Compound	Symmetry	Case	Theory	Seebeck coefficient at 300 K (doping 1e+18 per cm³) [μV/K]	Seebeck coefficient at 300 K (doping 1e+19 per cm³) [μV/K]	Seebeck coefficient at 300 K (doping 1e+20 per cm³) [μV/K]	Seebeck coefficient at 300 K (doping 1e+21 per cm³) [μV/K]
YCuOS	P4/nmm	holes	r2SCAN with spin–orbit coupling	624	427	236	87